Calculated properties

Compound & Symmetry & Case & Theory & Remark & Result \\
\hline
HF-mediated Si–N bond cleavage in the SiF$_{3}$-NHSi(NH$_{2}$)$_{3}$ cluster model of SiN_x in water & - & 3 extra explicit H2O, [etchant] = 1 M, associative alternative to the lowest pathway found & ωB97M-V/C-PCM//B3LYP-D4 & this method missed its lab check; ωB97M-V's Si-N barriers are far below those from measured etch rates & Gibbs energy barrier at 25 °C (largest rise from the reactants or any minimum reached first) 58.8 kJ/mol \\
hydroxylated (101) face of α-cristobalite SiO$_{2}$ with 4.9 OH nm⁻² present as single silanols & - & band of the Si-O stretch of OH bonded to Hf and Si (one mode per cell) at the reacting site after the step O-HfBr3* + H2O → O-HfBr2(OH)* + HBr (earlier: HfBr4 binds at O-H and loses Br as HBr), 1.6 nm² surface cell & PBEsol & such values missed their lab check in r2SCAN+rVV10; the product may have lower forms & harmonic wavenumber 862 cm-1 \\
diffusion of Ta along the fcc Cu Σ5 (210)[001] symmetric tilt GB & - & - & r2SCAN & this method missed its lab check; may depend on the cell's width & migration barrier of the pair of substitutional Ta and a vacancy on Cu sites (along [001]) 1.17 eV; migration barrier of the pair of substitutional Ta and a vacancy on Cu sites (along [1-20]) 1.79 eV \\
polar Pca2₁ phase of ZrO$_{2}$ with 6.25 cat.% Mg and compensating vacancies on 3.12% of O sites & - & (001) film, 0% biaxial strain, Zr$_{30}$Mg$_{2}$O$_{62}$ SQS cell, homogeneous polarization switching with polar and spacer layers interchanged & PBEsol & not checked against measurements; the polar phase is strongly distorted & switching barrier 30.2 meV per formula unit; energy of the reversed state relative to the start, with the dopants left in place 26.8 meV per formula unit; spontaneous polarization (half the charge switched along c) 43.1 μC/cm² \\
wurtzite AlN & - & complex formed by an O-for-N substitution and a Zr-for-Al substitution (O$_{N}$–Zr$_{Al}$), charge 0, spin 1, about Cs symmetry, nucleus: Al with 1 O at 1.82 Å and 3 N at 1.85 to 1.88 Å, 3.21 Å from the atom with the most spin, mean of 2 alike & PBEsol on HSE06 geometries & the ground state is unsure; the isotropic part lacks core polarization & isotropic ²⁷Al hyperfine coupling a 6.42 MHz; axial ²⁷Al hyperfine coupling b (A∥ = a + 2b) 0.47 MHz \\
(2×1)-reconstructed Si(100) surface with each dimer atom capped by a single F & - & etch step (*Si)SnF3 → *SiF + SnF2(g) (SnF2 leaving; once the site has reacted with 2 F2; Sn in place of the reacting Si atom), cell area 1.18 nm² & r2SCAN+rVV10 & this method missed its lab check on desorption; may include the relief of strain in an etched pit & reaction energy (to the separated products) 0.23 eV; desorption energy of the gaseous product 0.99 eV \\
the reaction SiH2Cl2* → SiH2Cl* + Cl* on Si-terminated TaSi2(10-12) precovered with 6.5 I per nm² & - & 1.53 nm² cell & RPBE//rev-vdW-DF2 & the layer rearranges into a higher form than its reference, and a lower one may exist; the search may have missed a lower arrangement of the layer & energy of the transition state relative to the gas-phase reactant 3.18 eV \\
tetragonal ZrSiO$_{4}$ & No. 141 & interstitial H atom (H$_{i}$), charge 0, spin 1/2, about C1 symmetry, nucleus: O with 1 Si at 1.61 Å and 2 Zr at 2.16 to 2.19 Å, 2.16 Å from the atom with the most spin & PBEsol on HSE06 geometries & this charge is never the stable one & isotropic ¹⁷O hyperfine coupling a 4.96 MHz; axial ¹⁷O hyperfine coupling b (A∥ = a + 2b) -1.19 MHz; net spin on the atom (in its Voronoi cell) 0.029 electrons \\
amorphous oxide of Ga and Zn in the atomic ratio 5:1 & - & O atom (neighbours Ga at 1.87 Å (which has 5 O), Ga at 1.95 Å (6 O), Ga at 1.98 Å (5 O), Ga at 2.34 Å (4 O); 3.74 Å from the defect) at an O vacancy (charge 0; the missing O was bonded to 3 Ga; nearest metals Ga at 1.5 Å, Ga at 1.6 Å, Ga at 2.2 Å, Ga at 3.1 Å and Zn at 3.5 Å) & r2SCAN & not checked against measurements; a learned potential made the glass; with the core hole its sign may differ & initial-state O 1s binding-energy shift (relative to its element's mean in the defect-free film) -0.05 eV; initial-state O 1s binding-energy shift (relative to the same atom without the defect) -0.49 eV \\
gaseous PH2(SMe) & - & name: (methanethiolato)phosphine & binary-encounter-Bethe (BEB) theory on G0W0 levels//ωB97X-D3(BJ) & not checked against measurements & electron energy at the peak of the ionization cross section 62 eV \\
Ru-site Co at the coincidence interface of RuAl(110) on O-terminated α-quartz SiO$_{2}$(0001) & - & areal solute density 1/1.26 nm⁻², commensurate 10:6 surface cells, θ = 0°, ε(SiO$_{2}$) = 1.1%, -1% & r2SCAN & not checked against measurements; an idealized interface, with no sites tried inside the SiO2; the partner has distorted; the host has moments that may be an artifact; the interface was relaxed in a higher electronic state; the conductor would break within itself first; the fracture surfaces are metastable; the bare oxygen-rich face may have a lower form & free-surface segregation energy from a substitutional site in bulk RuAl (negative if bound) (solute on the RuAl fracture surface) -0.42 eV \\
bare θ-TaN(0001), ending in Ta & - & surface Ta atom (bonded to H and 3 N, and to 2 C and S of the adsorbate; 0.1 Å above the adsorbate-free surface's top heavy atom) beside reacted EtSH (split into C2H5 (on Ta), S (on Ta) and H (on Ta)), coverage 1.12 per nm² & PBEsol ΔSCF on r2SCAN+rVV10 geometries & its lab check passed, but had no case like this; the surface is metastable, as it has a lower form; other products may be lower & core-level Ta 4f7/2 binding-energy shift (relative to the substrate's own line) -0.16 eV \\